According to DFT (r2SCAN), Pb2MnO4 in P4_2/mbc, no. 135 has a net magnetic moment of 0.00 μB per atom.
At the DFT (r2SCAN) level, Hf15MoC16 in P6_3/mmc, no. 194 shows a density of 12.49 g/cm³, an energy above competing phases of 6 meV/atom, a cohesive energy of 7.99 eV/atom and a states at Fermi level of 0.10 per eV per atom.
According to r2SCAN+rVV10, MgCdS2(101) in P4_12_12, no. 92 has a surface energy of 0.62 J/m².
According to DFT (r2SCAN), LiTi16Ta5C14O9 in P1 has a formation energy of -1.69 eV per atom.
According to r2SCAN+U, Ba2YMoO6 in C2/m has a formation energy of -3.09 eV per atom.
At the DFT (r2SCAN) level, BaBe2O3 in Fddd, no. 70 (no spin) shows a density of 4.21 g/cm³ and a cohesive energy of 5.90 eV/atom.
According to DFT (r2SCAN), half-Heusler HfIrAs has a formation energy of -1.02 eV per atom.
At the DFT (r2SCAN) level, the (001) surface of Ta3W2Au2 in I4/mmm (remark: on (001), next to Au) shows a barrier to splitting gaseous H2O in r2SCAN of 0.95 eV, a barrier to splitting adsorbed H2O in r2SCAN of 1.20 eV, a transition-state energy for splitting H2O in r2SCAN of 0.95 eV and an energy of H2O's fragments side by side in r2SCAN of 0.40 eV.
At the G0W0@r2SCAN, with spin-orbit coupling where it matters, averaged at 300 K, over all directions level, InGa3O6 in P-1, no. 2 (start: r²SCAN, carriers: electrons) shows a mean electron mass by G0W0 of 0.26 mₑ.
At the DFT (r2SCAN) level, Hf3GaC2 in P-3m1, no. 164 shows a net magnetic moment of 0.00 μB per atom.
According to DFT (r2SCAN), a dilute Sb impurity in Pd11Ag24Sb in Cm, no. 8 (remark: with the Sb on Ag) has a heat of solution of the dopant of -0.34 eV, a heat of solution of the dopant at saturation of 1.17 eV, a change of volume by one atom of the dopant of 5.8 Å³ and a binding energy of the dopant with a vacancy of 0.62 eV.
According to r2SCAN+U, MnFeTiSb2(PO4)6 in P1, no. 1 has a density of 3.63 g/cm³ and an energy above competing phases of 29 meV/atom.
According to DFT (r2SCAN), Na3NiHfV3O12 in Ia-3, no. 206 (remark: the magnetic order is undecided) has a net magnetic moment of 0.10 μB per atom.
At the r2SCAN+U level, Gd7Cu16TaO32 in P1 shows a bulk modulus of 148 GPa.
According to DFT (r2SCAN), Ag3Cd2ScSn12Te18(110) in P2/m, no. 10 has a surface energy of 0.26 J/m².
At the DFT (r2SCAN) level, W4CoSi2 in Cmmm shows a density of 14.81 g/cm³, an energy above competing phases of 130 meV/atom, a cohesive energy of 6.67 eV/atom and a states at Fermi level of 0.55 per eV per atom.
At the DFT (r2SCAN) level, KBa3BiZn2Ge3O14 in P2_1, no. 4 (element: O, face: (0 0 1)) shows an energy of a vacancy of O in a face of 0.58 eV.
At the DFT (r2SCAN) level, BaSr11Fe8O24 in C2/m shows a net magnetic moment of 0.00 μB per atom.
At the r2SCAN+rVV10 level, Lu2O2Se in P-3m1, no. 164 shows a shear modulus of 75 GPa and a Young's modulus of 190 GPa.
At the DFT (r2SCAN) level, Ni3Al2Si3(10-17) in R3m, no. 160 (no spin) shows a surface energy of 1.50 J/m².
According to r2SCAN+rVV10, CsAlTa4Te4 in P4/m has a density of 7.77 g/cm³, an energy above competing phases of 45 meV/atom, a cohesive energy of 5.37 eV/atom and a states at Fermi level of 0.11 per eV per atom.
According to DFT (r2SCAN), CePmN2 in R-3m (remark: 4f moments left out; the magnetic order is undecided) has a net magnetic moment of 0.00 μB per atom.
At the DFT (r2SCAN) level, Ti5MoN6 in P4/mmm, no. 123 shows a formation energy of -1.65 eV per atom.
According to the study of a defect in HSE06 (with r2SCAN's lattice and size correction), an O monovacancy (V_{O}) in LiLaCdTeO6 in Pc, no. 7 has a defect's donor level by HSE06, below the conduction-band bottom of 1.95 eV and a defect's deepest level by HSE06, from the nearer band edge of 1.95 eV.